First-principles data

hexagonal intermetallic RhCu (P-6m2, no. 187), +1% biaxial strain parallel to (0001); revPBE (remark: doubtful); total magnetic moment per atom 0.17 μB per atom
SnSi11 (Cm); RPBE (remark: doubtful: it includes the strain energy of another functional's geometry); ΔHf 0.08 eV per atom
1T-PtSe2 (P-3m1), +1.2% uniaxial strain along [1-100]; r2SCAN+D3(BJ)-ATM (remark: doubtful: it relaxed to a cell whose proportions differ from the given one's by over 8%); D(E) averaged from about 0.2 eV below to about 0.2 eV above EF 0.093 states/eV per atom; E(ε) − E(0) 1.244 meV atom⁻¹; σ_uniaxial (tensile > 0) 1.477 GPa
monoclinic C1 Hf3 N2 (P21/m, no. 11), +2% equibiaxial strain in (001), other strain components zero; PET-OMAD-S (machine-learned potential); E(ε) − E(0) 16.26 meV atom⁻¹; average in-plane stress (tensile positive) 10.73 GPa